Calculated properties

Formula	Space group	Functional	Lowest q = 0 optical phonon frequency ν_opt (minus sign if imaginary) [1/cm]
Nb3C2	P4/mbm, tetragonal	PET-MAD-S 1.6 (machine-learned potential)	114.0
W2Ru5Ni	Amm2, orthorhombic	HSE06	101.7